Relaxed structures from a DFT study of SiMe3Cl adsorbed on amorphous Ta2O5 with 4.7 OH per nm²

They can include metastable forms and reference structures, such as a clean host or a free molecule. Learned potentials proposed many of the starting structures, and made any amorphous part.

A slab (C3ClH21O66SiTa24), relaxed in r2SCAN+rVV10 with the first 49 atoms held:
116
Lattice="11.1278 0 0 -0.443 11.4116 0 0 0 33" pbc="T T F"
H 3.724 9.519 5
H 2.882 7.387 5.176
O 2.842 9.295 5.318
O 2.924 6.495 5.567
H 0.595 9.244 5.573
H 1.855 0.684 6.546
O 0.745 9.534 6.479
H 6.773 5.905 6.679
O 9.882 7.999 6.74
O 7.698 6.181 6.752
O 4.599 10.291 6.785
O 2.536 0.328 7.125
O 4.84 5.154 7.054
Ta 2.679 9.712 7.248
Ta 3.183 6.081 7.387
O 7.596 0.341 7.471
O 9.711 10.951 7.577
H 5.228 4.593 7.747
O 1.61 5.16 7.701
O 10.525 2.332 7.774
O 10.202 5.142 7.752
Ta 9.133 6.652 7.841
O 3.209 7.957 7.753
Ta 5.841 0.005 8.033
O 1.934 2.64 7.963
Ta 10.502 9.309 8.037
O 4.866 1.625 8.154
Ta 9.224 1.087 8.33
Ta 0.371 3.85 8.551
O 7.918 2.576 8.663
O 1.227 9.525 8.707
Ta 3.028 1.444 8.814
O 8.508 8.423 8.819
O 3.427 10.754 8.916
O -0.254 7.551 9.128
O 3.652 5.793 9.381
O 8.093 5.995 9.474
O 5.946 4.169 9.618
O 5.814 10.594 9.649
Ta 7.89 4.029 9.814
O 9.86 3.814 9.904
O 9.649 0.663 10.041
O 5.704 8.032 9.97
O 10.435 9.963 10.014
O 1.763 1.004 10.234
O 3.557 2.826 10.165
O 1.224 3.877 10.188
Ta 7.494 7.897 10.373
O 2.809 8.551 10.393
Ta 0.809 8.422 10.547
Ta 4.328 4.614 10.554
Ta 4.376 9.518 10.608
Ta -0.211 11.403 11.216
O 1.225 6.757 11.399
O 7.7 9.41 11.462
O 3.766 11.209 11.504
O -0.041 2.03 11.556
O 8.01 3.51 11.588
Ta 1.952 2.718 11.712
O 10.206 8.093 11.712
O 0.99 9.985 11.724
O 2.916 4.598 11.944
O 5.374 5.508 11.896
Ta 10.042 3.592 11.971
O 9.968 5.43 11.99
O 7.697 6.826 11.999
O 4.836 9.021 12.349
O 3.561 2.282 12.676
O 9.684 11.113 12.688
O 1.612 0.871 12.778
O 0.792 3.919 12.847
Ta 1.744 5.836 13.02
Ta 3.459 0.365 13.073
Ta 9.655 7.015 13.084
O 3.05 7.174 13.223
Ta 8.185 10.149 13.162
O 6.654 11.268 13.236
Ta 6.483 5.965 13.338
O 9.408 3.15 13.745
O 0.155 6.661 13.916
O 8.667 8.491 13.96
O 2.876 10.053 13.97
O 8.341 5.675 14.145
Ta 4.007 8.53 14.131
O 6.274 4.338 14.325
O 5.666 7.281 14.255
O 4.763 0.795 14.488
O 2.378 5.262 14.794
Ta 8.028 3.767 14.86
H -0.349 10.927 14.948
Ta 6.489 0.327 15.039
O 7.328 2.031 15.15
H 0.639 2.492 15.128
O 7.992 10.773 15.142
H 2.021 4.481 15.225
O 5.317 9.753 15.226
H 2.307 2.214 15.674
H 1.151 10.33 15.653
H 3.023 6.91 15.804
O 3.363 7.822 15.78
H 8.377 10.33 15.902
C 0.152 10.708 15.893
C 1.267 2.321 16.005
H 5.608 9.341 16.047
H -0.377 9.902 16.407
O 8.601 4.152 16.608
H 1.211 3.193 16.664
Si 0.731 0.81 16.946
O 6.48 0.149 16.965
H 9.042 3.497 17.168
H 7.147 0.554 17.526
Cl 9.906 1.268 17.66
H 2.799 0.313 18.151
C 1.771 0.533 18.455
H 0.964 11.097 19.038
H 1.788 1.412 19.1

A slab (C3ClH21O66SiTa24), relaxed in r2SCAN+rVV10 with the first 49 atoms held:
116
Lattice="11.1278 0 0 -0.443 11.4116 0 0 0 33" pbc="T T F"
H 3.724 9.519 5
H 2.882 7.387 5.176
O 2.842 9.295 5.318
O 2.924 6.495 5.567
H 0.595 9.244 5.573
H 1.855 0.684 6.546
O 0.745 9.534 6.479
H 6.773 5.905 6.679
O 9.882 7.999 6.74
O 7.698 6.181 6.752
O 4.599 10.291 6.785
O 2.536 0.328 7.125
O 4.84 5.154 7.054
Ta 2.679 9.712 7.248
Ta 3.183 6.081 7.387
O 7.596 0.341 7.471
O 9.711 10.951 7.577
H 5.228 4.593 7.747
O 1.61 5.16 7.701
O 10.525 2.332 7.774
O 10.202 5.142 7.752
Ta 9.133 6.652 7.841
O 3.209 7.957 7.753
Ta 5.841 0.005 8.033
O 1.934 2.64 7.963
Ta 10.502 9.309 8.037
O 4.866 1.625 8.154
Ta 9.224 1.087 8.33
Ta 0.371 3.85 8.551
O 7.918 2.576 8.663
O 1.227 9.525 8.707
Ta 3.028 1.444 8.814
O 8.508 8.423 8.819
O 3.427 10.754 8.916
O -0.254 7.551 9.128
O 3.652 5.793 9.381
O 8.093 5.995 9.474
O 5.946 4.169 9.618
O 5.814 10.594 9.649
Ta 7.89 4.029 9.814
O 9.86 3.814 9.904
O 9.649 0.663 10.041
O 5.704 8.032 9.97
O 10.435 9.963 10.014
O 1.763 1.004 10.234
O 3.557 2.826 10.165
O 1.224 3.877 10.188
Ta 7.494 7.897 10.373
O 2.809 8.551 10.393
Ta 0.811 8.425 10.545
Ta 4.328 4.614 10.554
Ta 4.378 9.511 10.611
Ta -0.213 11.403 11.217
O 1.22 6.757 11.395
O 7.708 9.414 11.456
O 3.764 11.204 11.504
O -0.04 2.031 11.557
O 8.012 3.512 11.588
Ta 1.952 2.717 11.711
O 10.204 8.099 11.712
O 0.989 9.985 11.729
O 2.918 4.594 11.946
O 5.374 5.508 11.898
Ta 10.046 3.597 11.97
O 9.963 5.436 11.998
O 7.693 6.829 12.002
O 4.82 8.997 12.342
O 3.564 2.277 12.676
O 9.678 11.12 12.687
O 1.612 0.869 12.778
O 0.793 3.922 12.842
Ta 1.751 5.843 13.015
Ta 3.462 0.365 13.07
Ta 9.656 7.025 13.086
O 3.072 7.157 13.209
Ta 8.175 10.156 13.159
O 6.635 11.243 13.238
Ta 6.481 5.965 13.339
O 9.414 3.159 13.746
O 0.16 6.679 13.911
O 8.647 8.495 13.959
O 2.899 10.06 14.002
Ta 4.003 8.527 14.148
O 8.342 5.685 14.155
O 6.282 4.338 14.319
O 5.667 7.271 14.279
O 4.777 0.791 14.475
O 2.357 5.266 14.801
Ta 8.042 3.784 14.864
H -0.275 10.848 14.895
Ta 6.499 0.357 15.053
H 0.685 2.43 15.103
O 7.334 2.049 15.152
H 1.973 4.503 15.243
O 5.396 9.698 15.169
O 7.968 10.791 15.155
H 6.084 9.117 15.514
H 2.345 2.162 15.678
H 1.189 10.235 15.654
H 2.951 6.888 15.765
O 3.306 7.797 15.76
C 0.191 10.631 15.859
H 8.492 10.601 15.938
C 1.299 2.255 15.99
H -0.368 9.836 16.36
O 8.617 4.152 16.615
H 1.222 3.121 16.655
Si 0.746 0.739 16.913
O 6.343 0.22 16.956
H 8.975 3.467 17.198
H 5.623 10.876 17.477
Cl 9.906 1.161 17.571
H 2.801 0.266 18.15
C 1.764 0.46 18.438
H 0.962 11.011 19.005
H 1.753 1.332 19.094

A slab (C3ClH21O66SiTa24), relaxed in r2SCAN+rVV10 with the first 49 atoms held:
116
Lattice="11.1278 0 0 -0.443 11.4116 0 0 0 33" pbc="T T F"
H 3.724 9.519 5
H 2.882 7.387 5.176
O 2.842 9.295 5.318
O 2.924 6.495 5.567
H 0.595 9.244 5.573
H 1.855 0.684 6.546
O 0.745 9.534 6.479
H 6.773 5.905 6.679
O 9.882 7.999 6.74
O 7.698 6.181 6.752
O 4.599 10.291 6.785
O 2.536 0.328 7.125
O 4.84 5.154 7.054
Ta 2.679 9.712 7.248
Ta 3.183 6.081 7.387
O 7.596 0.341 7.471
O 9.711 10.951 7.577
H 5.228 4.593 7.747
O 1.61 5.16 7.701
O 10.525 2.332 7.774
O 10.202 5.142 7.752
Ta 9.133 6.652 7.841
O 3.209 7.957 7.753
Ta 5.841 0.005 8.033
O 1.934 2.64 7.963
Ta 10.502 9.309 8.037
O 4.866 1.625 8.154
Ta 9.224 1.087 8.33
Ta 0.371 3.85 8.551
O 7.918 2.576 8.663
O 1.227 9.525 8.707
Ta 3.028 1.444 8.814
O 8.508 8.423 8.819
O 3.427 10.754 8.916
O -0.254 7.551 9.128
O 3.652 5.793 9.381
O 8.093 5.995 9.474
O 5.946 4.169 9.618
O 5.814 10.594 9.649
Ta 7.89 4.029 9.814
O 9.86 3.814 9.904
O 9.649 0.663 10.041
O 5.704 8.032 9.97
O 10.435 9.963 10.014
O 1.763 1.004 10.234
O 3.557 2.826 10.165
O 1.224 3.877 10.188
Ta 7.494 7.897 10.373
O 2.809 8.551 10.393
Ta 0.811 8.42 10.549
Ta 4.325 4.613 10.551
Ta 4.369 9.526 10.618
Ta -0.194 11.405 11.207
O 1.221 6.755 11.404
O 7.716 9.413 11.455
O -0.048 2.033 11.554
O 8.011 3.513 11.588
O 3.738 11.194 11.553
Ta 1.949 2.717 11.716
O 10.202 8.105 11.728
O 0.991 9.973 11.728
O 2.917 4.606 11.941
O 5.37 5.515 11.892
Ta 10.042 3.593 11.974
O 9.959 5.435 11.997
O 7.691 6.828 12.006
O 4.832 8.996 12.343
O 1.622 0.869 12.735
O 3.561 2.303 12.701
O 9.739 11.109 12.706
O 0.792 3.923 12.84
Ta 1.753 5.838 13.027
Ta 3.467 0.401 13.127
Ta 9.662 7.014 13.093
Ta 8.236 10.143 13.143
O 3.044 7.187 13.236
O 6.785 11.328 13.232
Ta 6.485 5.952 13.327
O 9.41 3.174 13.754
O 0.162 6.663 13.926
O 8.658 8.474 13.979
O 2.936 10.083 14.041
Ta 4.018 8.539 14.143
O 8.335 5.686 14.164
O 6.294 4.283 14.265
O 5.657 7.236 14.283
O 4.938 0.796 14.395
H 0.063 10.302 14.699
O 2.393 5.228 14.785
Ta 8.034 3.792 14.874
Ta 6.596 0.344 15.055
O 5.47 9.694 15.109
H 2.135 4.393 15.186
O 8.05 10.73 15.169
O 7.421 2.04 15.27
H 6.138 9.086 15.449
H 10.218 1.564 15.615
Cl 2.39 1.458 15.788
H 3.02 6.924 15.82
O 3.35 7.838 15.792
H 1.178 9.526 15.825
C 0.266 10.122 15.757
H 8.401 10.203 15.89
H 10.58 9.519 16.171
O 8.531 4.278 16.633
Si 0.883 0.294 16.702
C 10.512 1.389 16.652
O 6.399 0.142 16.963
H 10.75 2.352 17.112
H 9.659 0.949 17.176
H 8.579 3.652 17.361
H 5.495 10.826 17.384
H 1.96 10.828 18.432
C 1.033 11.405 18.436
H 1.658 0.929 18.967
H 0.287 10.835 18.997

A slab (C3ClH21O66SiTa24), relaxed in r2SCAN+rVV10 with the first 49 atoms held:
116
Lattice="11.1278 0 0 -0.443 11.4116 0 0 0 33" pbc="T T F"
H 3.724 9.519 5
H 2.882 7.387 5.176
O 2.842 9.295 5.318
O 2.924 6.495 5.567
H 0.595 9.244 5.573
H 1.855 0.684 6.546
O 0.745 9.534 6.479
H 6.773 5.905 6.679
O 9.882 7.999 6.74
O 7.698 6.181 6.752
O 4.599 10.291 6.785
O 2.536 0.328 7.125
O 4.84 5.154 7.054
Ta 2.679 9.712 7.248
Ta 3.183 6.081 7.387
O 7.596 0.341 7.471
O 9.711 10.951 7.577
H 5.228 4.593 7.747
O 1.61 5.16 7.701
O 10.525 2.332 7.774
O 10.202 5.142 7.752
Ta 9.133 6.652 7.841
O 3.209 7.957 7.753
Ta 5.841 0.005 8.033
O 1.934 2.64 7.963
Ta 10.502 9.309 8.037
O 4.866 1.625 8.154
Ta 9.224 1.087 8.33
Ta 0.371 3.85 8.551
O 7.918 2.576 8.663
O 1.227 9.525 8.707
Ta 3.028 1.444 8.814
O 8.508 8.423 8.819
O 3.427 10.754 8.916
O -0.254 7.551 9.128
O 3.652 5.793 9.381
O 8.093 5.995 9.474
O 5.946 4.169 9.618
O 5.814 10.594 9.649
Ta 7.89 4.029 9.814
O 9.86 3.814 9.904
O 9.649 0.663 10.041
O 5.704 8.032 9.97
O 10.435 9.963 10.014
O 1.763 1.004 10.234
O 3.557 2.826 10.165
O 1.224 3.877 10.188
Ta 7.494 7.897 10.373
O 2.809 8.551 10.393
Ta 0.807 8.425 10.547
Ta 4.329 4.612 10.551
Ta 4.379 9.51 10.61
Ta -0.2 11.402 11.216
O 1.213 6.761 11.412
O 7.694 9.413 11.47
O 3.781 11.197 11.524
O -0.038 2.025 11.576
O 8.002 3.491 11.564
Ta 1.952 2.718 11.724
O 10.193 8.093 11.711
O 0.991 9.976 11.727
O 5.372 5.529 11.874
Ta 10.026 3.586 11.969
O 2.921 4.594 11.961
O 9.934 5.422 12.03
O 7.698 6.824 12.006
O 4.842 8.977 12.336
O 3.582 2.288 12.68
O 9.709 11.107 12.692
O 1.648 0.865 12.771
O 0.779 3.925 12.842
Ta 1.752 5.844 13.02
Ta 3.499 0.382 13.092
Ta 9.65 7.031 13.098
O 3.094 7.136 13.212
Ta 8.193 10.176 13.156
Ta 6.507 5.918 13.315
O 6.73 11.362 13.262
O 9.287 3.159 13.706
O 0.156 6.69 13.911
O 8.646 8.507 13.968
O 2.943 10.063 14.005
O 6.376 4.202 14.141
Ta 4.031 8.52 14.136
O 8.339 5.712 14.218
O 5.657 7.167 14.312
O 4.855 0.805 14.478
O 2.276 5.304 14.857
Ta 8.091 3.815 14.972
Ta 6.566 0.393 15.09
O 5.468 9.678 15.091
O 8.014 10.773 15.18
O 7.385 2.084 15.37
H 1.657 4.781 15.376
H 6.164 9.101 15.429
H 2.904 6.913 15.722
O 3.318 7.8 15.753
H 8.408 10.311 15.925
H 7.718 7.61 16.224
H 5.943 4.657 16.321
Cl 9.746 4.089 16.631
O 6.851 4.726 16.645
O 6.327 0.097 16.97
H 9.116 6.997 17.094
C 8.072 7.294 17.209
H 4.825 6.955 17.313
H 5.434 10.748 17.343
Si 7.017 5.919 17.878
H 8.034 8.149 17.89
C 5.281 6.49 18.191
H 4.637 5.666 18.51
H 5.272 7.231 18.995
H 8.769 4.791 19.222
C 7.74 5.111 19.381
H 7.152 4.237 19.67
H 7.725 5.814 20.217

A slab (C3ClH21O66SiTa24), relaxed in r2SCAN+rVV10 with the first 49 atoms held:
116
Lattice="11.1278 0 0 -0.443 11.4116 0 0 0 33" pbc="T T F"
H 3.724 9.519 5
H 2.882 7.387 5.176
O 2.842 9.295 5.318
O 2.924 6.495 5.567
H 0.595 9.244 5.573
H 1.855 0.684 6.546
O 0.745 9.534 6.479
H 6.773 5.905 6.679
O 9.882 7.999 6.74
O 7.698 6.181 6.752
O 4.599 10.291 6.785
O 2.536 0.328 7.125
O 4.84 5.154 7.054
Ta 2.679 9.712 7.248
Ta 3.183 6.081 7.387
O 7.596 0.341 7.471
O 9.711 10.951 7.577
H 5.228 4.593 7.747
O 1.61 5.16 7.701
O 10.525 2.332 7.774
O 10.202 5.142 7.752
Ta 9.133 6.652 7.841
O 3.209 7.957 7.753
Ta 5.841 0.005 8.033
O 1.934 2.64 7.963
Ta 10.502 9.309 8.037
O 4.866 1.625 8.154
Ta 9.224 1.087 8.33
Ta 0.371 3.85 8.551
O 7.918 2.576 8.663
O 1.227 9.525 8.707
Ta 3.028 1.444 8.814
O 8.508 8.423 8.819
O 3.427 10.754 8.916
O -0.254 7.551 9.128
O 3.652 5.793 9.381
O 8.093 5.995 9.474
O 5.946 4.169 9.618
O 5.814 10.594 9.649
Ta 7.89 4.029 9.814
O 9.86 3.814 9.904
O 9.649 0.663 10.041
O 5.704 8.032 9.97
O 10.435 9.963 10.014
O 1.763 1.004 10.234
O 3.557 2.826 10.165
O 1.224 3.877 10.188
Ta 7.494 7.897 10.373
O 2.809 8.551 10.393
Ta 4.324 4.611 10.553
Ta 0.792 8.423 10.559
Ta 4.365 9.528 10.557
Ta -0.227 11.401 11.235
O 1.249 6.769 11.437
O 7.717 9.385 11.471
O 3.787 11.153 11.533
O -0.034 2.029 11.559
O 8.006 3.505 11.587
Ta 1.959 2.709 11.716
O 10.216 8.069 11.724
O 0.978 9.978 11.73
O 5.371 5.507 11.876
Ta 10.032 3.574 11.988
O 2.918 4.592 11.961
O 9.977 5.411 11.984
O 7.695 6.797 11.988
O 4.879 8.968 12.319
O 3.591 2.259 12.644
O 9.642 11.123 12.664
O 1.629 0.87 12.785
O 0.799 3.909 12.862
Ta 1.722 5.816 13.04
Ta 3.484 0.363 13.101
Ta 9.63 6.985 13.085
Ta 8.164 10.136 13.212
Ta 6.499 5.907 13.321
O 3.028 7.162 13.307
O 6.557 11.098 13.268
O 9.397 3.127 13.751
O 0.128 6.624 13.929
O 8.627 8.445 13.947
O 2.895 10 13.932
Ta 4.101 8.55 13.995
O 8.329 5.633 14.144
O 6.279 4.233 14.239
O 5.636 7.168 14.263
O 4.788 0.749 14.493
Ta 7.988 3.692 14.87
O 2.365 5.302 14.855
H -0.096 9.632 14.927
H -0.028 11.396 14.957
Ta 6.497 0.231 15.121
O 7.33 1.954 15.192
O 5.346 9.618 15.191
O 8.063 10.793 15.174
H 1.933 4.604 15.356
C -0.226 10.51 15.565
H 3.031 6.782 15.722
O 3.347 7.713 15.824
H 5.46 9.211 16.116
H 0.548 10.454 16.337
Si 9.235 10.609 16.396
O 8.562 4.147 16.592
H 8.848 8.2 16.648
H 3.874 7.858 16.672
H 9.914 1.607 16.901
O 6.31 0.046 16.979
H 8.422 4.916 17.15
C 8.861 9.054 17.33
C 9.615 0.718 17.46
H 5.643 10.68 17.534
H 7.893 9.09 17.833
H 8.619 0.893 17.869
Cl 5.217 8.575 17.901
H 9.632 8.877 18.085
H 10.311 0.61 18.297

A slab (C3ClH21O66SiTa24), relaxed in r2SCAN+rVV10 with the first 49 atoms held:
116
Lattice="11.1278 0 0 -0.443 11.4116 0 0 0 33" pbc="T T F"
H 3.724 9.519 5
H 2.882 7.387 5.176
O 2.842 9.295 5.318
O 2.924 6.495 5.567
H 0.595 9.244 5.573
H 1.855 0.684 6.546
O 0.745 9.534 6.479
H 6.773 5.905 6.679
O 9.882 7.999 6.74
O 7.698 6.181 6.752
O 4.599 10.291 6.785
O 2.536 0.328 7.125
O 4.84 5.154 7.054
Ta 2.679 9.712 7.248
Ta 3.183 6.081 7.387
O 7.596 0.341 7.471
O 9.711 10.951 7.577
H 5.228 4.593 7.747
O 1.61 5.16 7.701
O 10.525 2.332 7.774
O 10.202 5.142 7.752
Ta 9.133 6.652 7.841
O 3.209 7.957 7.753
Ta 5.841 0.005 8.033
O 1.934 2.64 7.963
Ta 10.502 9.309 8.037
O 4.866 1.625 8.154
Ta 9.224 1.087 8.33
Ta 0.371 3.85 8.551
O 7.918 2.576 8.663
O 1.227 9.525 8.707
Ta 3.028 1.444 8.814
O 8.508 8.423 8.819
O 3.427 10.754 8.916
O -0.254 7.551 9.128
O 3.652 5.793 9.381
O 8.093 5.995 9.474
O 5.946 4.169 9.618
O 5.814 10.594 9.649
Ta 7.89 4.029 9.814
O 9.86 3.814 9.904
O 9.649 0.663 10.041
O 5.704 8.032 9.97
O 10.435 9.963 10.014
O 1.763 1.004 10.234
O 3.557 2.826 10.165
O 1.224 3.877 10.188
Ta 7.494 7.897 10.373
O 2.809 8.551 10.393
Ta 0.795 8.467 10.549
Ta 4.335 4.613 10.554
Ta 4.374 9.5 10.565
Ta 0.209 0.013 11.237
O 1.348 6.801 11.524
O 7.654 9.404 11.485
O -0.058 2.031 11.596
O 7.975 3.524 11.578
O 3.814 11.135 11.551
Ta 1.933 2.714 11.714
O 10.275 8.048 11.72
O 1.017 9.997 11.698
O 5.4 5.546 11.839
O 2.951 4.608 12.023
O 7.738 6.833 12.001
Ta 9.965 3.571 12.066
O 9.97 5.412 12.051
O 4.79 8.834 12.284
O 3.565 2.253 12.661
O 9.698 11.01 12.66
O 1.631 0.846 12.763
O 0.801 3.925 12.838
Ta 1.702 5.829 13.037
Ta 3.494 0.349 13.093
Ta 9.636 7.034 13.129
O 7.354 0.263 13.164
Ta 8.111 10.199 13.181
Ta 6.569 5.856 13.291
O 3.006 7.026 13.741
O 9.32 3.178 13.775
O 6.495 4.115 14.016
O 0.151 6.645 13.955
O 8.718 8.54 13.979
O 3.042 10.001 14.005
Ta 4.18 8.492 14.089
O 8.365 5.753 14.212
O 5.633 7.016 14.32
O 4.911 0.802 14.364
O 6.074 9.627 14.37
H 4.346 3.523 14.73
Ta 6.653 0.449 14.981
H 1.382 1.987 14.99
Ta 8.049 3.856 15.122
O 1.713 4.938 15.145
H 6.433 9.136 15.121
O 8.166 10.957 15.144
H 0.763 5 15.369
O 7.386 2.093 15.525
C 4.221 3.9 15.746
H 4.627 4.913 15.796
H 8.469 10.438 15.893
C 1.757 2.13 16.007
O 4.224 8.578 16.052
H 2.542 1.39 16.197
Si 2.458 3.844 16.235
H 4.836 3.277 16.399
Cl 10.096 4.173 16.448
H 4.578 7.821 16.529
O 5.717 11.06 16.634
H 0.926 1.923 16.682
O 7.27 4.697 16.657
H 5.163 10.265 16.714
H 7.768 5.057 17.394
C 2.187 4.504 17.951
H 2.572 5.523 18.038
H 1.135 4.51 18.238
H 2.727 3.882 18.67

A slab (H12O66Ta24), relaxed in r2SCAN+rVV10 with the first 49 atoms held:
102
Lattice="11.1278 0 0 -0.443 11.4116 0 0 0 29" pbc="T T F"
H 3.724 9.519 5
H 2.882 7.387 5.176
O 2.842 9.295 5.318
O 2.924 6.495 5.567
H 0.595 9.244 5.573
H 1.855 0.684 6.546
O 0.745 9.534 6.479
H 6.773 5.905 6.679
O 9.882 7.999 6.74
O 7.698 6.181 6.752
O 4.599 10.291 6.785
O 2.536 0.328 7.125
O 4.84 5.154 7.054
Ta 2.679 9.712 7.248
Ta 3.183 6.081 7.387
O 7.596 0.341 7.471
O 9.711 10.951 7.577
H 5.228 4.593 7.747
O 1.61 5.16 7.701
O 10.525 2.332 7.774
O 10.202 5.142 7.752
Ta 9.133 6.652 7.841
O 3.209 7.957 7.753
Ta 5.841 0.005 8.033
O 1.934 2.64 7.963
Ta 10.502 9.309 8.037
O 4.866 1.625 8.154
Ta 9.224 1.087 8.33
Ta 0.371 3.85 8.551
O 7.918 2.576 8.663
O 1.227 9.525 8.707
Ta 3.028 1.444 8.814
O 8.508 8.423 8.819
O 3.427 10.754 8.916
O -0.254 7.551 9.128
O 3.652 5.793 9.381
O 8.093 5.995 9.474
O 5.946 4.169 9.618
O 5.814 10.594 9.649
Ta 7.89 4.029 9.814
O 9.86 3.814 9.904
O 9.649 0.663 10.041
O 5.704 8.032 9.97
O 10.435 9.963 10.014
O 1.763 1.004 10.234
O 3.557 2.826 10.165
O 1.224 3.877 10.188
Ta 7.494 7.897 10.373
O 2.809 8.551 10.393
Ta 0.809 8.423 10.547
Ta 4.325 4.611 10.551
Ta 4.375 9.52 10.608
Ta -0.206 11.404 11.214
O 1.224 6.758 11.404
O 7.7 9.405 11.471
O 3.763 11.21 11.503
O -0.046 2.03 11.557
O 8.005 3.505 11.585
Ta 1.948 2.72 11.716
O 10.206 8.091 11.716
O 0.994 9.983 11.72
O 2.915 4.604 11.946
O 5.371 5.512 11.886
Ta 10.034 3.586 11.977
O 9.955 5.424 11.993
O 7.696 6.823 11.999
O 4.843 9.028 12.35
O 3.56 2.289 12.676
O 9.702 11.104 12.692
O 1.617 0.874 12.767
O 0.786 3.923 12.847
Ta 1.744 5.837 13.023
Ta 3.463 0.37 13.074
Ta 9.652 7.011 13.084
O 3.039 7.186 13.239
Ta 8.206 10.148 13.166
O 6.699 11.306 13.239
Ta 6.483 5.955 13.325
O 9.381 3.146 13.748
O 0.148 6.649 13.916
O 8.671 8.485 13.967
O 2.885 10.065 13.978
Ta 4.012 8.54 14.13
O 8.33 5.67 14.153
O 5.661 7.263 14.24
O 6.274 4.295 14.278
O 4.81 0.809 14.451
O 2.372 5.266 14.804
Ta 8.01 3.769 14.867
Ta 6.511 0.327 15.037
O 5.351 9.758 15.208
O 8.014 10.752 15.159
O 7.347 2.034 15.272
H 1.974 4.526 15.268
H 3.067 6.925 15.827
O 3.413 7.834 15.795
H 8.29 10.177 15.878
H 5.523 9.408 16.091
O 8.558 4.264 16.606
O 6.432 0.072 16.968
H 8.72 3.704 17.367
H 6.863 0.682 17.569

A slab (H12O66Ta24), relaxed in r2SCAN+rVV10 with the first 49 atoms held:
102
Lattice="11.1278 0 0 -0.443 11.4116 0 0 0 29" pbc="T T F"
H 3.724 9.519 5
H 2.882 7.387 5.176
O 2.842 9.295 5.318
O 2.924 6.495 5.567
H 0.595 9.244 5.573
H 1.855 0.684 6.546
O 0.745 9.534 6.479
H 6.773 5.905 6.679
O 9.882 7.999 6.74
O 7.698 6.181 6.752
O 4.599 10.291 6.785
O 2.536 0.328 7.125
O 4.84 5.154 7.054
Ta 2.679 9.712 7.248
Ta 3.183 6.081 7.387
O 7.596 0.341 7.471
O 9.711 10.951 7.577
H 5.228 4.593 7.747
O 1.61 5.16 7.701
O 10.525 2.332 7.774
O 10.202 5.142 7.752
Ta 9.133 6.652 7.841
O 3.209 7.957 7.753
Ta 5.841 0.005 8.033
O 1.934 2.64 7.963
Ta 10.502 9.309 8.037
O 4.866 1.625 8.154
Ta 9.224 1.087 8.33
Ta 0.371 3.85 8.551
O 7.918 2.576 8.663
O 1.227 9.525 8.707
Ta 3.028 1.444 8.814
O 8.508 8.423 8.819
O 3.427 10.754 8.916
O -0.254 7.551 9.128
O 3.652 5.793 9.381
O 8.093 5.995 9.474
O 5.946 4.169 9.618
O 5.814 10.594 9.649
Ta 7.89 4.029 9.814
O 9.86 3.814 9.904
O 9.649 0.663 10.041
O 5.704 8.032 9.97
O 10.435 9.963 10.014
O 1.763 1.004 10.234
O 3.557 2.826 10.165
O 1.224 3.877 10.188
Ta 7.494 7.897 10.373
O 2.809 8.551 10.393
Ta 0.797 8.444 10.545
Ta 4.376 9.514 10.549
Ta 4.324 4.612 10.554
Ta -0.247 11.4 11.26
O 1.249 6.754 11.405
O 7.703 9.34 11.494
O 3.794 11.112 11.537
O -0.028 2.024 11.553
O 8.014 3.511 11.588
Ta 1.972 2.681 11.71
O 10.242 8.071 11.72
O 0.987 9.983 11.727
O 5.362 5.528 11.878
Ta 10.043 3.578 11.968
O 2.924 4.566 11.963
O 10.006 5.41 11.988
O 7.711 6.757 11.981
O 4.867 8.915 12.32
O 3.605 2.217 12.629
O 9.642 11.122 12.691
O 1.626 0.866 12.792
O 0.809 3.891 12.865
Ta 1.668 5.796 12.982
Ta 3.494 0.33 13.1
Ta 9.619 7.011 13.072
O 6.508 11.146 13.142
Ta 6.505 5.906 13.316
O 3.022 7.11 13.26
Ta 8.13 10.184 13.282
O 9.414 3.127 13.735
O 0.124 6.621 13.924
O 8.597 8.42 13.926
Ta 4.067 8.493 13.962
O 2.887 9.941 13.963
O 6.286 4.222 14.2
O 8.335 5.624 14.152
O 5.645 7.151 14.309
O 4.804 0.682 14.441
Ta 8.007 3.69 14.839
O 2.358 5.323 14.849
Ta 6.587 0.224 15.074
O 7.867 10.693 15.126
O 7.361 1.962 15.195
O 5.329 9.547 15.213
H 1.881 4.665 15.363
H 2.904 6.573 15.529
H 6.065 8.998 15.511
O 3.279 7.505 15.786
O 8.527 4.176 16.589
H 3.834 7.412 16.564
H 8.831 5.051 16.841
O 6.171 0.156 16.937
H 5.178 10.96 17.43
